Computed values

Q: What does r2SCAN+rVV10 give for an isolated TiO<sub>2</sub>(001) slab of 6 cation planes built from the α-PbO<sub>2</sub>-like Pbcn phase (Miller indices referred to a 4.5 × 5.5 × 4.9 Å cell, 2×1 surface cell, 2 HF adsorbed per 50 Å² cell on each surface) (remark: not checked against measurements)?
A: The Δd_1,2/d<sub>bulk</sub> (cation layers counted from the surface, average of both surfaces) is 0.2 %, the Δd_2,3/d<sub>bulk</sub> (cation layers counted from the surface, average of both surfaces) is 0.9 % and the Δd_3,4/d<sub>bulk</sub> (cation layers counted from the surface, average of both surfaces) is -0.7 %.

Q: What does r2SCAN+rVV10 give for a freestanding (100)-oriented tetragonal Hf<sub>0.5</sub>Zr<sub>0.5</sub>O<sub>2</sub> (P42/nmc) thin film with a thickness of 8 cation layers (indices based on a 3.6 × 3.6 × 5.2 Å unit cell, layered Hf/Zr ordering, 1 adsorbed HF per face, 37 Å² surface cell) (remark: not checked against measurements; it may have no barrier to the lower form; only metastable)?
A: The Δd_1,2/d<sub>bulk</sub> (cation layers counted from the surface, average of both surfaces) is -18.6 %, the Δd_2,3/d<sub>bulk</sub> (cation layers counted from the surface, average of both surfaces) is 13.7 %, the Δd_3,4/d<sub>bulk</sub> (cation layers counted from the surface, average of both surfaces) is -7.9 % and the Δd_4,5/d<sub>bulk</sub> (cation layers counted from the surface, average of both surfaces) is 7.4 %.

Task: estimate the r2SCAN+rVV10 result for a free-standing (010) film of 7 cation layers cut from θ (C2/m) Al2O3 (indexed on a 11.8 × 2.9 × 5.6 Å cell, bare) (remark: this method missed its lab check).
Answer: Δd_1,2/d<sub>bulk</sub> (cation layers counted from the surface, average of both surfaces) 13.7 %, Δd_2,3/d<sub>bulk</sub> (cation layers counted from the surface, average of both surfaces) -3.0 % and Δd_3,4/d<sub>bulk</sub> (cation layers counted from the surface, average of both surfaces) 1.0 %

Q: What does r2SCAN+rVV10 give for a freestanding (112)-oriented tetragonal ZrO<sub>2</sub> (P42/nmc) thin film with a thickness of 8 cation layers (hkl for a 3.6 × 3.6 × 5.2 Å cell, adsorbate-free, in-plane cell optimized, areas quoted as cleaved) (remark: this method missed its lab check; the film left that phase as it relaxed, and what it became depends on the search)?
A: The Δd_1,2/d<sub>bulk</sub> (cation layers counted from the surface, average of both surfaces) is -1.4 %, the Δd_2,3/d<sub>bulk</sub> (cation layers counted from the surface, average of both surfaces) is 8.2 %, the Δd_3,4/d<sub>bulk</sub> (cation layers counted from the surface, average of both surfaces) is 10.2 % and the Δd_4,5/d<sub>bulk</sub> (cation layers counted from the surface, average of both surfaces) is 7.5 %.